gas-phase reaction CHF3 → CF2 + HF; transition-state theory on CCSD(T)//PBE0-D3(BJ) with Lindemann falloff (remark: the same calculation in ωB97M-V missed its lab check on main-group rates); lg(k/s⁻¹) at 300 °C in 100 Pa of N2: -14.7
outward hopping of atomic H at the Al(111) facet, 2.0 H atoms/nm², from the most stable subsurface site within 2.15 Å of the surface to the most stable surface site, tunneling neglected; BEEF-vdW + harmonic transition-state theory on rescaled rev-vdW-DF2 geometries and vibrations; common logarithm of the first-order rate constant (s⁻¹) at 200 °C: 12.2; common logarithm of the first-order rate constant (s⁻¹) at 300 °C: 12.4; common logarithm of the first-order rate constant (s⁻¹) at 400 °C: 12.6
gas-phase reaction SiH3OCH(CH2N(CH3)2)(CH3) → SiHOCH(CH2N(CH3)2)(CH3) + H2; transition-state theory on r2SCAN-D4//PBE0-D3(BJ) with Lindemann falloff (remark: the same calculation in ωB97M-V missed its lab check on main-group rates); lg(k/s⁻¹) at 300 °C in 100 Pa of N2: -8.6
porous low-k organosilicate glass (SiCOH) with two methyl groups per three Si atoms (simulated as Si27C18O45H54), reaction Si-CH3 + H2O → Si-OH + CH4 of one molecule with one Si-CH3 bond, attack on Si bonded to 3 O and 1 C, cleaving one typical 1.84 Å bond to C that carries 3 H and 1 Si, at 111°, 111° and 111° to that bond; transition-state theory on r2SCAN+rVV10 (remark: not checked against measurements; the glass is a bond-switching model; may be several orders of magnitude too high; no tunnelling or back reaction); log₁₀ of the elementary-step rate constant in s⁻¹ once the molecule has reached the bond, at 25 °C: -24.9; base-10 logarithm of the per-bond reaction rate in s⁻¹ under equilibrium with the gas phase (p = 1 bar, T = 25 °C): -25.4
gas-phase reaction Si(CH3)3(N(C(CH3)(NCH3))(CH3)) → Si(CH2)(CH3)(N(C(CH3)(NCH3))(CH3)) + CH4; transition-state theory on PBE0-D3(BJ) with Lindemann falloff (remark: the same calculation in ωB97M-V missed its lab check on main-group rates); lg(k/s⁻¹) at 300 °C in 100 Pa of N2: -14.8
gas-phase reaction CH2CCHC(CH2)OH → CH2CCCCH2 + H2O; transition-state theory on r2SCAN-D4//PBE0-D3(BJ) with Lindemann falloff (remark: the same calculation in ωB97M-V missed its lab check on main-group rates); lg(k/s⁻¹) at 300 °C in 100 Pa of N2: -14.0
O ingress at the Si-terminated (112) face of MoSi2 (tetragonal), O coverage 4.8 nm⁻² (4 per cell), least strongly bound atom, lowest-energy adsorption site → lowest-energy subsurface site (depth ≤ 2.15 Å), others stay on the surface; RPBE + harmonic transition-state theory on rescaled rev-vdW-DF2 geometries and vibrations (remark: not checked against measurements; a lower route may have been missed); common logarithm of the first-order rate constant (s⁻¹) at 200 °C: -15.6; common logarithm of the first-order rate constant (s⁻¹) at 300 °C: -10.6; common logarithm of the first-order rate constant (s⁻¹) at 400 °C: -7.1
a-SiOₓ (x = 1.75, Si40O70 model), reaction Si-Si + H2O → Si-OH + H-Si of one molecule with one Si-Si bond, at one 2.29 Å bond picked for a low transition state and as typical, with the attacked Si bonded to 3 O and 1 Si, and the leaving Si to 3 O and 1 Si at angles of 100°, 109° and 120° to the bond; transition-state theory on r2SCAN+rVV10 (remark: not checked against measurements; the glass is a bond-switching model; other bonds change too; may be several orders of magnitude too high; no tunnelling or back reaction); log₁₀ of the elementary-step rate constant in s⁻¹ once the molecule has reached the bond, at 25 °C: -9.7; base-10 logarithm of the per-bond reaction rate in s⁻¹ under equilibrium with the gas phase (p = 1 bar, T = 25 °C): -22.6
outward hopping of atomic H at the Pd(111) facet, 1.7 hydrogen atoms nm⁻², deeper (2.15–4.3 Å) to shallow (≤ 2.15 Å) subsurface site, each the most stable in its range, no quantum tunneling; BEEF-vdW + harmonic transition-state theory on rescaled rev-vdW-DF2 geometries and vibrations; common logarithm of the first-order rate constant (s⁻¹) at 200 °C: 10.0; common logarithm of the first-order rate constant (s⁻¹) at 300 °C: 10.3; common logarithm of the first-order rate constant (s⁻¹) at 400 °C: 10.6
near-surface diffusion of atomic B into the Ta(110) slab, B at 1.6 at./nm², from its strongest binding site on the surface to its strongest within 2.15 Å below it; BEEF-vdW + harmonic transition-state theory on rescaled rev-vdW-DF2 geometries and vibrations (remark: not checked against measurements); common logarithm of the first-order rate constant (s⁻¹) at 200 °C: 2.1; common logarithm of the first-order rate constant (s⁻¹) at 300 °C: 4.0; common logarithm of the first-order rate constant (s⁻¹) at 400 °C: 5.3
gas-phase reaction cyclo[CH2CH2CH2CH2CHCH] → chd + H2, chd: 1,3-cyclohexadiene; transition-state theory on PBE0-D3(BJ) with Lindemann falloff (remark: the same calculation in ωB97M-V missed its lab check on main-group rates); lg(k/s⁻¹) at 300 °C in 100 Pa of N2: -9.5
the gas-phase reaction SiH3N(C(CH3)(NCH3))(CH3) → SiHN(C(CH3)(NCH3))(CH3) + H2; transition-state theory on PBE0-D3(BJ) with Lindemann falloff (remark: the same calculation in ωB97M-V missed its lab check on main-group rates); lg(k/s⁻¹) at 300 °C in 100 Pa of N2: -6.5
gas-phase reaction CH3CH(CH3)NH2 → CH3CHCH2 + NH3; transition-state theory on r2SCAN-D4//PBE0-D3(BJ) with Lindemann falloff (remark: the same calculation in ωB97M-V missed its lab check on main-group rates); lg(k/s⁻¹) at 300 °C in 100 Pa of N2: -11.7
the gas-phase reaction Al(CH3CH(CH2)CH3)2(Me-amd) → Al(CH3CH(CH2)CH3)(Me-amd)(CH3) + CH3CHCH2, Me-amd: N,N'-dimethylacetamidinate; transition-state theory on ωB97M-V//PBE0-D3(BJ) with Lindemann falloff (remark: this method missed its lab check on main-group rates); lg(k/s⁻¹) at 300 °C in 100 Pa of N2: -7.2
inward hopping of O at the Al termination of Al3Ti(110), O coverage 5.7 nm⁻² (4 per cell), least strongly bound atom, lowest-energy adsorption site → lowest-energy subsurface site (depth ≤ 2.15 Å), others stay on the surface; r2SCAN+rVV10 + harmonic transition-state theory on rescaled rev-vdW-DF2 geometries and vibrations (remark: not checked against measurements; metastable, as a structure with another adatom moved lies lower; the saddle leads to a state with another adatom moved); common logarithm of the first-order rate constant (s⁻¹) at 200 °C: 5.1; common logarithm of the first-order rate constant (s⁻¹) at 300 °C: 6.5; common logarithm of the first-order rate constant (s⁻¹) at 400 °C: 7.5
near-surface diffusion of atomic O into the Ir(111) slab, 10.3 at./nm² of adsorbed O (6 per simulation cell), weakest-bound atom migrating from the shallower (≤ 2.15 Å) to the deeper (2.15–4.3 Å) subsurface region, most stable site in each, others as surface spectators; RPBE + harmonic transition-state theory on rescaled rev-vdW-DF2 geometries and vibrations (remark: not checked against measurements); common logarithm of the first-order rate constant (s⁻¹) at 200 °C: -18.3; common logarithm of the first-order rate constant (s⁻¹) at 300 °C: -12.8; common logarithm of the first-order rate constant (s⁻¹) at 400 °C: -8.9